PBE0-D3(BJ)//ωB97X-D3(BJ) run on gas-phase dissociation BH2Et → BHEt + H (remark: not checked against measurements) finished: bond dissociation energy (BDE) at 0 K = 4.25 eV
DFT (LDA) run on Pca2₁ HfO2 with Sc on 6.25% and Nb on 6.25% of the cation sites, stress-free, one quasi-random Hf28Sc2Nb2O64 cell, lowest unconstrained path found for polarization reversal in 32 formula units (remark: not checked against measurements) finished: transition-state energy for polarization switching, relative to the initial polar state = 53.4 meV per formula unit
scalar-relativistic Hartree-Fock run on isolated neutral Al–Sn atom pair, lowest electronic state found, head-on collision, by centre-of-mass energy (remark: not checked against measurements) finished: classical turning point at 1000 eV = 0.537 Å
RPBE-D3//r2SCAN+rVV10 run on TiCl4 on the clean TiO2-terminated tetragonal SrTiO3(001) surface, coverage 0.83 per nm², intact (remark: not checked against measurements; partly dissociated, with a bond stretched by over 18%; the real surface's reconstruction is left out; at best metastable, as a reacted form is lower in r2SCAN+rVV10; a bond of the surface opens) finished: Ead (negative values indicate attraction to the surface) = -2.73 eV
LC-ωPBE-D3(BJ)/SMD//B3LYP-D4 run on SiH(GeH3)F-H + OH⁻ (aqueous Si-H cleavage, SiGe cluster model), 3 further explicit waters, etchant at 1 mol/L, an alternative to the lowest path found, associative path (remark: this method missed its lab check; rough, as a constrained structure stands in for a saddle) finished: Gibbs free energy barrier at 25 °C (largest rise from the reactants or any preceding minimum) = 60.9 kJ mol⁻¹
PBE0-D3(BJ) run on gas-phase reaction GaMe2(CH2Ph) → GaMe2 + CH2Ph (remark: not checked against measurements) finished: reaction enthalpy for bond cleavage at 298 K = 254.7 kJ mol⁻¹, molar reaction entropy Δ_rS_m at 298 K and 1 bar = 172 J/(mol K)
rev-vdW-DF2//r2SCAN+rVV10 run on adsorbed CF2 on Si(110):H with every surface Si site bearing one H, coverage 0.80 per nm², intact (remark: not checked against measurements; at best metastable, as a reacted form is lower in r2SCAN+rVV10; a bond of the surface opens) finished: Ead (negative values indicate attraction to the surface) = -0.30 eV
DFT-PBEsol run on hexagonal Ru in P63/mmc, no. 194, [1-210] step (for a miscut toward (10-10)) on the (10-11) surface, unreconstructed, terrace ending in a close pair of planes, one layer high, from the vicinal (40-43) surface with terraces 18.2 Å wide, lowest-energy edge termination in PBEsol, whose least coordinated atom is Ru with 8 neighbours finished: reduction in step energy per period due to relaxation = -2 meV, total coordination deficit per step period relative to the terraces (r_cut = 3.15 Å) = 0.62, period along the step edge = 2.69 Å, ledge height = 2.04 Å
PBE0-D3(BJ)/SMD//B3LYP-D4 run on Si–Sn bond cleavage in Si(OH)3-SnH3 (a cluster model of SiGeSn) by F⁻ in aqueous solution, 3 further explicit waters, etchant at 1 mol/L, associative path (remark: this method missed its lab check) finished: Gibbs free energy barrier at 25 °C (largest rise from the reactants or any preceding minimum) = 39.8 kJ mol⁻¹, log10 of the pseudo-first-order Eyring rate constant per bond in s⁻¹ at 25 °C and 1 mol/L etchant = 5.8
r2SCAN+rVV10 run on Ge(111), with one H on each top Ge atom, etch step (*Ge)3GeH + NH3(g) → (*Ge)2GeH(NH2) + *GeH (NH3 breaking the Ge-Ge back bond), 1.25 nm² cell finished: change in surface-normal dipole per cell at the TS vs. the pre-reaction surface (outward positive) = 0.24 e Å, transition-state Hirshfeld charge of the reacting nitrogen atom = -0.22 e, transition-state Hirshfeld charge of the reacting hydrogen atom = -0.02 e, μ⊥(products adsorbed) − μ⊥(initial surface) per cell, positive toward the vacuum = 0.05 e Å
ωB97X-D3(BJ) run on gaseous Ta(NtBu)(NMe2)2⁺, singlet, cation of: (tert-butylimido)bis(dimethylamido)tantalum finished: zero-point energy EZP = 7.994 eV
RPBE//rev-vdW-DF2 run on TiF adsorbed on Al-terminated Al3Ti(110) (remark: the same calculation in rev-vdW-DF2 missed its lab check) finished: formation energy E_f with respect to solid titanium and gaseous HF and H2 = -1.61 eV
HSE06 (relaxed in HSE06) run on F on O's site in amorphous In-Ga-Zn oxide (In:Ga:Zn = 2:1:1), at an O site originally bonded to Ga at 1.87 Å, In at 2.10 Å, In at 2.25 Å, Fermi level at the conduction band minimum, against ½F2 and ½O2 (remark: a learned potential made the glass; not checked against measurements; one site in one model) finished: E_f (q = +1) = -1.11 eV, E_f (q = -1) = 0.73 eV
DD-PBE0 run on interstitial O in amorphous InGaZnO4 (cooled at 270 K/ps), Fermi level at the conduction band minimum, against ½O2 (remark: a learned potential made the glass; not checked against measurements, and a related check on crystals missed) finished: standard deviation of the site-dependent formation energy for the charge state q = 0 = 0.21 eV, standard deviation of the site-dependent formation energy for the charge state q = -2 = 0.38 eV
PBEsol ΔSCF on HSE06 geometries run on HfO2/SiO2 (IL)/Si(001), Si atom (bonded to 3 Si at 2.35 to 2.42 Å; 0.0 Å from the defect's centre; 0.4 Å into the Si from the Si/SiO2 interface at the channel's lower face) at a Si dangling bond (backed by three Si) (charge -1; 0.4 Å into the Si from the Si/SiO2 interface at the channel's lower face) in a stack (remark: atoms' shifts narrowly missed their lab check; one small model of the interface; the frozen core made Si's shifts 12% too large in test molecules) finished: ΔEB(Si 2p) relative to the same atom in the defect-free system = -1.18 eV, Si 2p ΔBE, initial-state part (with defect minus without, same atom) = -0.91 eV, final-state term of ΔEB(Si 2p) relative to the same atom in the defect-free model = -0.27 eV
DFT-PBEsol run on Ta in Im-3m, N migration by the interstitial mechanism, path: the lowest for long-range travel finished: activation barrier for hopping = 1.55 eV
HSE06 (partly with r2SCAN force constants) + T-matrix and Boltzmann transport run on 3C-SiC in F-43m, Zr on C's site, neutral, Zr relaxed off the site, like an interstitial beside a vacancy, 1e20 defects/cm³ (remark: the same calculation in r2SCAN missed its lab check; may not be converged in the phonon mesh; from a small supercell, whose images affect the defect strongly) finished: lattice thermal conductivity at room temperature with defect scattering from the mass difference only = 221 W m-1 K-1, κ_lat at room temperature with the defect modeled as a pure force-constant perturbation = 198 W m-1 K-1
rev-vdW-DF2 run on CH2CNH* → CH2CN* + H* on Cu(111) (remark: not checked against measurements) finished: surface reaction energy ΔE, each adsorbate in its own cell = -0.04 eV
DFT-PBEsol run on rutile TiO2 with 1 Ti replaced by Al and 1 O by F in a supercell of 8 formula units, lowest arrangement found, (101) film clamped to the lattice of IrO2, space group P1, the ideal rutile cell's axes, single domain at 0 K and fixed strain (remark: the same calculation in r2SCAN+rVV10 missed its lab check; for one orientation of the dopants; undoped rutile TiO2 comes out much too soft) finished: smallest principal value of the zero-frequency dielectric tensor = 72.6, intermediate principal value of the static permittivity tensor = 93.7, ε_static (largest eigenvalue) = 152
RPBE//rev-vdW-DF2 run on ligand-elimination step WF* + H* → W* + HF* on W(110) (remark: probably too high; only an estimate, as no saddle converged; the top lies below the separated reactants or products) finished: activation energy relative to the separately adsorbed reactants = 2.21 eV
PBEsol ΔSCF on r2SCAN+rVV10 geometries run on hydroxylated monoclinic ZrO2(-111), with 4.5 bridging OH per nm², surface O atom (bonded to 3 Zr, and to Cl of the adsorbate; 0.8 Å below the adsorbate-free surface's top heavy atom) beside reacted ClF3 (split into ClF (on O) and 2 × F (on Zr)), coverage 0.75 per nm² (remark: its lab check passed, but had no case like this; other products may be lower) finished: O 1s core-level binding energy (CLBE, from the surface's pre-adsorption vacuum level, aligned to one measured peak) = 536.19 eV, O 1s BE shift from the substrate signal = 1.36 eV
r2SCAN with semicore states run on amorphous In-Ga oxide (In:Ga = 3:1), O atom (bonded to 1 In and 2 Ga at 1.85 to 2.20 Å), defect-free, quenched sample 3 (remark: such values missed their lab check; a learned potential made the glass) finished: C_Q(¹⁷O) = 4.46 MHz
BEEF-vdW on rev-vdW-DF2 geometries run on bare (0001) surface of α-Al2O3, ordered monolayer of the amine C6H7N (R-NH2 → RNH2*, R = phenyl), 3.41 molecules per nm², 2 per cell (remark: not checked against measurements) finished: ΔE_rxn per molecule (vs uncoated surface + gas, negative if favourable) = -1.55 eV
ωB97M-V//ωB97X-D3(BJ) run on the gas-phase dissociative electron attachment e⁻ + BHEt2 → BEt2⁻ + H (remark: not checked against measurements) finished: thermodynamic threshold energy at 0 K = 4.17 eV
rev-vdW-DF2//r2SCAN+rVV10 run on amorphous Si3N4 with 4.3 NH2 and 4.3 NH per 100 Å² of surface, reaction N-H* + Mo(NtBu)2(NMe2)2 → N-Mo(NtBu)2(NMe2)* + HNMe2 (Mo(NtBu)2(NMe2)2 = bis(tert-butylimido)bis(dimethylamido)molybdenum), 2.33 nm² cell (remark: r2SCAN+rVV10 missed its lab check on barriers; its edge-sharing tetrahedra may be unusually reactive; one patch of a glass that a learned potential made; the slab has a lower form) finished: activation barrier from the adsorbed state = 0.70 eV, ETS − E(separated reactants) = -0.23 eV
ωB97X-D3(BJ) run on complexed product pair [Mo(NH2)F5···SiF(NH2)3] from the reaction of MoF6 with Si(NH2)4 in the gas phase, singlet; second reactant: a molecular model of an amino group; surface modeled: silicon nitride finished: Si–F distance (bond formed in the reaction) = 1.61 Å, silicon-fluorine bond order from Mayer analysis for the bond that the reaction forms = 1.09
one-shot HSE06 on r2SCAN+rVV10 orbitals and geometries run on free-standing (100) slab of tetragonal (P42/nmc) Hf0.5Zr0.5O2 with 8 cation layers, indexed on a 3.6 × 3.6 × 5.2 Å cell, Hf and Zr in alternate planes, with 3 H2O taken up on each face per 37 Å² cell (remark: the same calculation in r2SCAN+rVV10 missed its lab check; it may have no barrier to the lower form; only metastable) finished: surface formation energy (mean of both faces, relative to the crystal and free H2O at 0 K) = -0.2 J/m2
HSE06 (relaxed in HSE06) run on molecular O2 trapped interstitially in an amorphous In/Ga/Zn oxide, In:Ga:Zn = 2:3:1, at a site beside a void where it rests at charge 0 as a triplet O2 molecule, with O bonded to no metal, and O bonded to no metal, Fermi level at the conduction band minimum, against O2 gas (remark: a learned potential made the glass; not checked against measurements, and a related check on crystals missed; without dispersion; one site in one model; includes a lasting rearrangement of the glass) finished: E_f (q = -2) = -0.60 eV
HSE06 (relaxed in HSE06) run on interstitial oxygen in amorphous indium gallium zinc oxide (In:Ga:Zn = 1:3:6), at a site where it rests at charge 0 as a peroxide ion, with O bonded to Ga at 1.95 Å, Zn at 2.00 Å, Zn at 2.23 Å, and O bonded to In at 2.31 Å, In at 2.36 Å (remark: a learned potential made the glass; not checked against measurements, and a related check on crystals missed; the RPA puts such levels lower in energy; one site in one model; includes a lasting rearrangement of the glass) finished: Ec − ε(0/2-) = 1.22 eV
LAK on r2SCAN geometries run on amorphous In-Ga-Zn oxide (In:Ga:Zn = 5:1:3), O atom (of a hydroxyl; neighbours Zn at 1.96 Å (which has 4 O), In at 2.10 Å (5 O); H at 0.975 Å; 0.97 Å from the defect) at interstitial H (charge -1; as a hydroxyl; nearest metals Zn at 2.4 Å, Zn at 2.5 Å, In at 2.5 Å, In at 2.9 Å and In at 3.3 Å) (remark: such values missed their lab check; a learned potential made the glass; it may ionize in a larger cell; metals trap two of the electrons, and in HSE06 such forms are almost never as stable as charge +1; includes a lasting rearrangement of the glass) finished: C_Q(¹⁷O) = -6.76 MHz, electric field gradient asymmetry parameter = 0.49
r2SCAN + Boltzmann transport run on CrB-type VB in Cmcm (remark: this method missed its lab check) finished: ρph along the a axis at 673 K = 37.8 μΩ·cm, electron-phonon resistivity at 673 K along [010] = 25.6 μΩ·cm, electrical resistivity due to phonon scattering at 673 K, current along c = 25.6 μΩ·cm, ρph,avg at 673 K (average over directions) = 28.7 μΩ·cm
DFT-r2SCAN run on interstitial O atom at the (101) twin interface of TiSi2 (C54), one solute atom per 0.80 nm², with a the shortest axis and c the longest (remark: not checked against measurements) finished: ΔE_seg for the preferred segregation site, vs an interstitial site in bulk TiSi2 (<0 = bound) = -0.46 eV